Calculated properties

Crystal & Symmetry & Theory & Result \\
\hline
cesium potassium copper oxide (CsK$_{2}$CuO$_{2}$) & #139 & DFT (r2SCAN) & number of 2p electrons per oxygen atom in filled states 5.3; normalized first moment of the occupied O 2p projected density of states about the VBM -2.20 eV \\
KRe$_{4}$O$_{8}$F$_{13}$ & #5 & r2SCAN+rVV10 & number of 2p electrons per fluorine atom in filled states 5.5; normalized first moment of the occupied F 2p projected density of states about the VBM -2.77 eV \\
Ti-V-Mn compound TiVMn$_{2}$ & #123 & DFT (r2SCAN) & number of 3d electrons per titanium atom in filled states 3.0; titanium 3d band centre (filled states only, Fermi level at zero) -1.83 eV; number of 3d electrons per vanadium atom in filled states 3.9; vanadium 3d band centre (filled states only, Fermi level at zero) -1.95 eV; number of 3d electrons per manganese atom in filled states 5.9; manganese 3d band centre (filled states only, Fermi level at zero) -2.11 eV \\
Pd-Au-Sn compound Pd$_{3}$Au$_{2}$Sn & #65 & DFT (r2SCAN) & number of 4d electrons per palladium atom in filled states 9.4; palladium 4d band centre (filled states only, Fermi level at zero) -2.93 eV; number of 5d electrons per gold atom in filled states 9.7; gold 5d band centre (filled states only, Fermi level at zero) -4.24 eV; number of 5s electrons per tin atom in filled states 1.4; tin 5s band centre (filled states only, Fermi level at zero) -8.37 eV \\
In-Sn compound In$_{3}$Sn$_{2}$ & #166 & DFT (r2SCAN) & number of 5s electrons per indium atom in filled states 1.3; indium 5s band centre (filled states only, Fermi level at zero) -4.41 eV; number of 5p electrons per indium atom in filled states 1.7; indium 5p band centre (filled states only, Fermi level at zero) -3.69 eV; number of 5s electrons per tin atom in filled states 1.7; tin 5s band centre (filled states only, Fermi level at zero) -6.45 eV \\
lanthanum magnesium tin sulfide (La$_{6}$MgSn$_{2}$S$_{14}$) & #143 & DFT (r2SCAN) & number of 5d electrons per lanthanum atom in filled states 1.7; number of 4f electrons per lanthanum atom in filled states 0.2; normalized first moment of the occupied La 4f projected density of states about the VBM -1.37 eV; number of 5s electrons per tin atom in filled states 1.1; normalized first moment of the occupied Sn 5s projected density of states about the VBM -8.33 eV; number of 5p electrons per tin atom in filled states 2.0 \\
magnesium tin nitride (Mg$_{4}$SnN$_{4}$) & #2 & DFT (r2SCAN) & number of 5s electrons per tin atom in filled states 1.0; normalized first moment of the occupied Sn 5s projected density of states about the VBM -8.73 eV; number of 5p electrons per tin atom in filled states 1.3; normalized first moment of the occupied Sn 5p projected density of states about the VBM -3.45 eV; number of 2p electrons per nitrogen atom in filled states 4.8; normalized first moment of the occupied N 2p projected density of states about the VBM -1.99 eV \\
yttrium indium bromide (YIn$_{3}$Br$_{6}$) & #14 & r2SCAN+rVV10 & number of 4d electrons per yttrium atom in filled states 1.7; number of 5s electrons per indium atom in filled states 1.9; normalized first moment of the occupied In 5s projected density of states about the VBM -2.23 eV; number of 5p electrons per indium atom in filled states 0.8; number of 4p electrons per bromine atom in filled states 5.4; normalized first moment of the occupied Br 4p projected density of states about the VBM -2.37 eV \\
Pd-Cu-Au compound PdCuAu$_{2}$ & #225 & DFT (r2SCAN) & number of 4d electrons per palladium atom in filled states 9.5; palladium 4d band centre (filled states only, Fermi level at zero) -2.46 eV; number of 3d electrons per copper atom in filled states 9.8; copper 3d band centre (filled states only, Fermi level at zero) -2.25 eV; number of 5d electrons per gold atom in filled states 9.8; gold 5d band centre (filled states only, Fermi level at zero) -4.28 eV \\
lanthanum ruthenium germanide (La$_{6}$Ru$_{2}$Ge) & #15 & DFT (r2SCAN) & number of 5d electrons per lanthanum atom in filled states 2.2; lanthanum 5d band centre (filled states only, Fermi level at zero) -1.60 eV; number of 4f electrons per lanthanum atom in filled states 0.2; lanthanum 4f band centre (filled states only, Fermi level at zero) -1.47 eV; number of 4d electrons per ruthenium atom in filled states 7.3; ruthenium 4d band centre (filled states only, Fermi level at zero) -2.09 eV \\
Ca-Mg-In compound CaMgIn$_{2}$ & #225 & DFT (r2SCAN) & number of 5s electrons per indium atom in filled states 1.6; indium 5s band centre (filled states only, Fermi level at zero) -5.39 eV; number of 5p electrons per indium atom in filled states 2.7; indium 5p band centre (filled states only, Fermi level at zero) -2.36 eV \\
B2 SmZn & - & DFT (r2SCAN) & number of 5d electrons per samarium atom in filled states 2.7; samarium 5d band centre (filled states only, Fermi level at zero) -1.66 eV; number of 3d electrons per zinc atom in filled states 9.9; zinc 3d band centre (filled states only, Fermi level at zero) -7.23 eV \\
La3Rh4P4 & Immm & DFT (r2SCAN) & number of 3p electrons per phosphorus atom in filled states 3.5; phosphorus 3p band centre (filled states only, Fermi level at zero) -4.21 eV \\
C$_{5}$H$_{5}$CuIN$_{3}$O$_{2}$ & #14 & r2SCAN+rVV10 & number of 3d electrons per copper atom in filled states 9.8; normalized first moment of the occupied Cu 3d projected density of states about the VBM -1.37 eV; number of 2p electrons per carbon atom in filled states 2.5; normalized first moment of the occupied C 2p projected density of states about the VBM -6.60 eV; number of 2p electrons per oxygen atom in filled states 4.4; normalized first moment of the occupied O 2p projected density of states about the VBM -4.99 eV \\
KMnRhCl6 & P312 & r2SCAN+U+rVV10 & number of 3p electrons per chlorine atom in filled states 5.5; normalized first moment of the occupied Cl 3p projected density of states about the VBM -2.71 eV \\
platinum titanium fluoride (PtTiF$_{6}$) & #12 & r2SCAN+rVV10 & number of 5d electrons per platinum atom in filled states 8.2; normalized first moment of the occupied Pt 5d projected density of states about the VBM -1.10 eV; number of 3d electrons per titanium atom in filled states 1.8; normalized first moment of the occupied Ti 3d projected density of states about the VBM -5.41 eV; number of 2p electrons per fluorine atom in filled states 5.5; normalized first moment of the occupied F 2p projected density of states about the VBM -4.83 eV \\
Ce$_{3}$RhPt$_{2}$InPb$_{2}$ & #38 & DFT (r2SCAN) & number of 5d electrons per cerium atom in filled states 2.1; cerium 5d band centre (filled states only, Fermi level at zero) -2.54 eV; number of 4f electrons per cerium atom in filled states 1.2; cerium 4f band centre (filled states only, Fermi level at zero) -0.27 eV; number of 4d electrons per rhodium atom in filled states 8.4; rhodium 4d band centre (filled states only, Fermi level at zero) -2.18 eV \\
Y(HSeO$_{3}$)(SeO$_{3}$)·2H$_{2}$O & #19 & r2SCAN+rVV10 & number of 4d electrons per yttrium atom in filled states 1.1; normalized first moment of the occupied Y 4d projected density of states about the VBM -3.10 eV; number of 1s electrons per hydrogen atom in filled states 0.4; normalized first moment of the occupied H 1s projected density of states about the VBM -6.32 eV; number of 4p electrons per selenium atom in filled states 2.1; normalized first moment of the occupied Se 4p projected density of states about the VBM -4.50 eV \\
yttrium nickel sulfide (Y$_{2}$NiS) & #63 & DFT (r2SCAN) & number of 4d electrons per yttrium atom in filled states 2.1; yttrium 4d band centre (filled states only, Fermi level at zero) -2.70 eV; number of 3d electrons per nickel atom in filled states 8.9; nickel 3d band centre (filled states only, Fermi level at zero) -1.86 eV; number of 3p electrons per sulfur atom in filled states 4.6; sulfur 3p band centre (filled states only, Fermi level at zero) -5.26 eV \\
lithium neptunium tin chloride (LiNpSn$_{2}$Cl$_{8}$) & #2 & r2SCAN+U & number of 6d electrons per neptunium atom in filled states 1.6; number of 5f electrons per neptunium atom in filled states 4.2; normalized first moment of the occupied Np 5f projected density of states about the VBM -0.35 eV; number of 5s electrons per tin atom in filled states 1.9; normalized first moment of the occupied Sn 5s projected density of states about the VBM -5.02 eV; number of 5p electrons per tin atom in filled states 1.3 \\
Pb2(BO3)F & P63/m & DFT (r2SCAN) & number of 6s electrons per lead atom in filled states 1.8; normalized first moment of the occupied Pb 6s projected density of states about the VBM -5.13 eV; number of 6p electrons per lead atom in filled states 1.0; normalized first moment of the occupied Pb 6p projected density of states about the VBM -2.79 eV; number of 2p electrons per boron atom in filled states 1.0; normalized first moment of the occupied B 2p projected density of states about the VBM -4.22 eV \\
Mg-Ag-Au compound Mg$_{6}$Ag$_{5}$Au & #65 & DFT (r2SCAN) & number of 4d electrons per silver atom in filled states 9.9; silver 4d band centre (filled states only, Fermi level at zero) -5.39 eV; number of 5d electrons per gold atom in filled states 9.8; gold 5d band centre (filled states only, Fermi level at zero) -5.07 eV \\
zinc manganese oxide (Zn$_{4}$MnO$_{5}$) & #8 & r2SCAN+U & number of 3d electrons per zinc atom in filled states 9.9; normalized first moment of the occupied Zn 3d projected density of states about the VBM -5.09 eV; number of 3d electrons per manganese atom in filled states 5.2; normalized first moment of the occupied Mn 3d projected density of states about the VBM -2.02 eV; number of 2p electrons per oxygen atom in filled states 5.4; normalized first moment of the occupied O 2p projected density of states about the VBM -3.54 eV \\
Y2PdTe & R3m & r2SCAN+rVV10 & number of 5p electrons per tellurium atom in filled states 4.6; tellurium 5p band centre (filled states only, Fermi level at zero) -3.67 eV \\